Crystal & Space group & Functional & Result & measured \\
\hline
Rb$_{2}$CuFeCl$_{6}$ & No. 225 & r2SCAN+U & electron density of states mass 3.3 m_e; effective density of conduction states at 300 K 1.5e+20 per cm³; distance to the next conduction band of its spin 0.37 eV; hole mass 0.60 m_e; hole density of states mass 1.3 m_e; effective density of valence states at 300 K 3.5e+19 per cm³ & - \\
Rb$_{3}$U$_{2}$O$_{5}$F$_{2}$ & No. 63 & r2SCAN+U & electron density of states mass 3.1 m_e; effective density of conduction states at 300 K 1.4e+20 per cm³; distance to the next conduction band of its spin 0.05 eV; distance to the conduction bottom of the other spin 0.15 eV; hole mass 13 m_e; hole density of states mass 7.2 m_e & - \\
RbScW2O8 & P-3m1 & r2SCAN meta-GGA & electron density of states mass 2.4 m_e; effective density of conduction states at 300 K 9.3e+19 per cm³; distance to the next conduction band 0.00 eV; hole mass 3.2 m_e; hole density of states mass 8.6 m_e; effective density of valence states at 300 K 6.4e+20 per cm³ & - \\
Al$_{2}$Se$_{3}$ (aluminium selenide) & No. 109 & r2SCAN+rVV10 & electron density of states mass 0.35 m_e; effective density of conduction states at 300 K 5.2e+18 per cm³; distance to the next conduction band 0.56 eV; hole mass 1.0 m_e; hole density of states mass 2.5 m_e; effective density of valence states at 300 K 1e+20 per cm³ & - \\
Cs$_{2}$CuBr$_{4}$ (cesium tetrabromocuprate(II)) & No. 123 & r2SCAN+rVV10 & electron density of states mass 18 m_e; effective density of conduction states at 300 K 1.9e+21 per cm³; distance to the next conduction band of its spin 2.47 eV; hole mass 6.2 m_e; hole density of states mass 8.7 m_e; effective density of valence states at 300 K 6.4e+20 per cm³ & - \\
Ca$_{3}$Fe$_{2}$O$_{6}$ & No. 139 & r2SCAN+U & electron density of states mass 1.3 m_e; effective density of conduction states at 300 K 3.9e+19 per cm³; distance to the next conduction band of its spin 0.22 eV; hole mass 1.4 m_e; hole density of states mass 5.4 m_e; effective density of valence states at 300 K 3.1e+20 per cm³ & - \\
Ca$_{2}$U$_{2}$O$_{7}$ & No. 2 & r2SCAN+U & electron density of states mass 3.2 m_e; effective density of conduction states at 300 K 1.4e+20 per cm³; distance to the next conduction band of its spin 0.09 eV; distance to the conduction bottom of the other spin 0.52 eV; hole density of states mass 17 m_e; effective density of valence states at 300 K 1.8e+21 per cm³ & - \\
Na$_{3}$Mg$_{2}$P$_{5}$O$_{16}$ & No. 13 & r2SCAN meta-GGA & electron density of states mass 0.56 m_e; effective density of conduction states at 300 K 1e+19 per cm³; distance to the next conduction band 0.23 eV; hole mass 8.8 m_e; hole density of states mass 11 m_e; effective density of valence states at 300 K 8.6e+20 per cm³ & - \\
InCu$_2$DyO$_4$ & P$\bar{3}$m1, trigonal & r2SCAN meta-GGA & electron density of states mass 0.58 m_e; effective density of conduction states at 300 K 1.1e+19 per cm³; distance to the next conduction band 2.39 eV; hole mass 3.2 m_e; hole density of states mass 11 m_e; effective density of valence states at 300 K 9.1e+20 per cm³ & - \\
Na$_{3}$Li$_{3}$MgCl$_{8}$ & No. 166 & r2SCAN meta-GGA & electron density of states mass 0.43 m_e; effective density of conduction states at 300 K 7.1e+18 per cm³; distance to the next conduction band 1.24 eV; hole mass 3.1 m_e; hole density of states mass 8.3 m_e; effective density of valence states at 300 K 6e+20 per cm³ & - \\
La$_{2}$CoCrO$_{6}$ & No. 148 & r2SCAN+U & electron density of states mass 3.5 m_e; effective density of conduction states at 300 K 1.6e+20 per cm³; distance to the next conduction band of its spin 0.00 eV; distance to the conduction bottom of the other spin 0.27 eV; hole mass 4.0 m_e; hole density of states mass 5.4 m_e & - \\
CsRbNpCl$_{6}$ & No. 163 & r2SCAN+rVV10 & electron density of states mass 21 m_e; effective density of conduction states at 300 K 2.4e+21 per cm³; distance to the next conduction band of its spin 0.00 eV; distance to the conduction bottom of the other spin 0.48 eV; hole mass 35 m_e; hole density of states mass 17 m_e & - \\
RaGd$_{2}$F$_{8}$ & No. 12 & r2SCAN meta-GGA & electron density of states mass 49 m_e; effective density of conduction states at 300 K 8.5e+21 per cm³; distance to the next conduction band of its spin 0.00 eV; distance to the conduction bottom of the other spin 1.08 eV; hole mass 4.5 m_e; hole density of states mass 3.0 m_e & - \\
NaInI$_{2}$ & No. 160 & r2SCAN+rVV10 & electron density of states mass 3.2 m_e; effective density of conduction states at 300 K 1.4e+20 per cm³; distance to the next conduction band 1.34 eV; hole mass 0.80 m_e; hole density of states mass 1.3 m_e; effective density of valence states at 300 K 3.6e+19 per cm³ & - \\
SrCr2(SeO3)4 & P2/m & r2SCAN+U & electron density of states mass 7.0 m_e; effective density of conduction states at 300 K 4.7e+20 per cm³; distance to the next conduction band of its spin 0.02 eV; hole mass 13 m_e; hole density of states mass 14 m_e; effective density of valence states at 300 K 1.3e+21 per cm³ & - \\
Li$_{2}$(SH)(SeH) & No. 6 & r2SCAN meta-GGA & electron density of states mass 0.61 m_e; effective density of conduction states at 300 K 1.2e+19 per cm³; distance to the next conduction band 0.35 eV; hole mass 1.0 m_e; hole density of states mass 1.2 m_e; effective density of valence states at 300 K 3.3e+19 per cm³ & - \\
Rb3BP2 & C2/c & r2SCAN+rVV10 & electron density of states mass 1.2 m_e; effective density of conduction states at 300 K 3.5e+19 per cm³; distance to the next conduction band 0.32 eV; hole mass 2.6 m_e; hole density of states mass 3.8 m_e; effective density of valence states at 300 K 1.8e+20 per cm³ & - \\
Rb$_{2}$Sc$_{2}$NpTe$_{6}$ & No. 12 & r2SCAN+rVV10 & electron density of states mass 5.1 m_e; effective density of conduction states at 300 K 2.9e+20 per cm³; distance to the next conduction band of its spin 0.01 eV; hole mass 1.0 m_e; hole density of states mass 2.1 m_e; effective density of valence states at 300 K 7.7e+19 per cm³ & - \\
CuBr (cuprous bromide) & No. 194 & r2SCAN meta-GGA & electron density of states mass 0.22 m_e; effective density of conduction states at 300 K 2.6e+18 per cm³; distance to the next conduction band 2.01 eV; hole mass 1.2 m_e; hole density of states mass 4.3 m_e; effective density of valence states at 300 K 2.2e+20 per cm³ & CuBr (F-43m): hole mass = 1.4 m_e (from emission band temperature shift, exciton-electron collision emission) \\
TbY$_{3}$V$_{4}$O$_{16}$ & No. 21 & r2SCAN meta-GGA & electron density of states mass 1.2 m_e; effective density of conduction states at 300 K 3.3e+19 per cm³; distance to the next conduction band 0.35 eV; hole mass 4.2 m_e; hole density of states mass 6.1 m_e; effective density of valence states at 300 K 3.8e+20 per cm³ & - \\
C$_{14}$H$_{34}$N$_{12}$O$_{12}$S$_{4}$ & No. 2 & r2SCAN+rVV10 & electron density of states mass 13 m_e; effective density of conduction states at 300 K 1.2e+21 per cm³; distance to the next conduction band 0.22 eV; hole mass 15 m_e; hole density of states mass 8.1 m_e; effective density of valence states at 300 K 5.8e+20 per cm³ & - \\
NaLiGa2Cl8 & I-4m2 & r2SCAN+rVV10 & electron density of states mass 0.53 m_e; effective density of conduction states at 300 K 9.6e+18 per cm³; distance to the next conduction band 0.72 eV; hole mass 4.4 m_e; hole density of states mass 11 m_e; effective density of valence states at 300 K 9.7e+20 per cm³ & - \\
Mg$_{30}$CrVO$_{32}$ & No. 123 & r2SCAN+U & electron density of states mass 1.7 m_e; effective density of conduction states at 300 K 5.7e+19 per cm³; distance to the next conduction band of its spin 0.38 eV; distance to the conduction bottom of the other spin 0.34 eV; hole mass 39 m_e; hole density of states mass 7.8 m_e & - \\
ordered Hg$_{0.5}$Cd$_{0.5}$Se & No. 31 & r2SCAN+rVV10 & electron density of states mass 0.028 m_e; effective density of conduction states at 300 K 1.2e+17 per cm³; distance to the next conduction band 1.52 eV; hole mass 0.80 m_e; hole density of states mass 0.99 m_e; effective density of valence states at 300 K 2.5e+19 per cm³ & - \\
Na$_{4}$LiCuF$_{8}$ & No. 65 & r2SCAN meta-GGA & electron density of states mass 15 m_e; effective density of conduction states at 300 K 1.5e+21 per cm³; distance to the next conduction band of its spin 0.12 eV; hole density of states mass 22 m_e; effective density of valence states at 300 K 2.5e+21 per cm³; distance to the next valence band of its spin 0.19 eV & - \\
WMo3Se4S4 & P3m1 & r2SCAN+rVV10 & electron density of states mass 1.9 m_e; effective density of conduction states at 300 K 6.6e+19 per cm³; distance to the next conduction band 0.00 eV; hole mass 1.1 m_e; hole density of states mass 1.1 m_e; effective density of valence states at 300 K 2.9e+19 per cm³ & - \\
Cu$_{2}$SnCl$_{6}$ & No. 148 & r2SCAN+rVV10 & electron density of states mass 0.50 m_e; effective density of conduction states at 300 K 8.8e+18 per cm³; distance to the next conduction band 3.24 eV; hole mass 4.7 m_e; hole density of states mass 10 m_e; effective density of valence states at 300 K 8.4e+20 per cm³ & - \\
Co3(PO4)2·H2O & P21/c & r2SCAN+U & electron density of states mass 13 m_e; effective density of conduction states at 300 K 1.1e+21 per cm³; distance to the next conduction band of its spin 0.10 eV; hole mass 27 m_e; hole density of states mass 12 m_e; effective density of valence states at 300 K 9.9e+20 per cm³ & - \\
Cs$_{3}$ZrOF$_{5}$ & No. 107 & r2SCAN meta-GGA & electron density of states mass 0.49 m_e; effective density of conduction states at 300 K 8.7e+18 per cm³; distance to the next conduction band 0.43 eV; hole mass 2.0 m_e; hole density of states mass 14 m_e; effective density of valence states at 300 K 1.3e+21 per cm³ & - \\
Cu$_{3}$Ta$_{7}$O$_{19}$ & No. 176 & r2SCAN meta-GGA & electron density of states mass 1.8 m_e; effective density of conduction states at 300 K 6.1e+19 per cm³; distance to the next conduction band 0.23 eV; hole mass 3.9 m_e; hole density of states mass 4.7 m_e; effective density of valence states at 300 K 2.5e+20 per cm³ & - \\
LiY(BH$_{4}$)$_{4}$ (lithium yttrium borohydride) & No. 111 & r2SCAN+rVV10 & electron density of states mass 5.9 m_e; effective density of conduction states at 300 K 3.6e+20 per cm³; distance to the next conduction band 0.22 eV; hole mass 2.2 m_e; hole density of states mass 2.9 m_e; effective density of valence states at 300 K 1.2e+20 per cm³ & - \\
SrZnOTe & No. 36 & r2SCAN meta-GGA & electron density of states mass 0.23 m_e; effective density of conduction states at 300 K 2.8e+18 per cm³; distance to the next conduction band 0.72 eV; hole mass 0.47 m_e; hole density of states mass 0.80 m_e; effective density of valence states at 300 K 1.8e+19 per cm³ & - \\